DFT results

| Formula | Space group | Method | Worst-axis resistivity scaling figure of merit ρ<sub>0</sub> × λ [×10⁻¹⁶ Ω m²] |
|---|---|---|---|
| Ba2Cu4SnSb3 | P-4m2 | DFT-r2SCAN | 54.7 |
| AlNi<sub>4</sub>Zn<sub>3</sub> | P4/mmm | DFT-r2SCAN | 12.3 |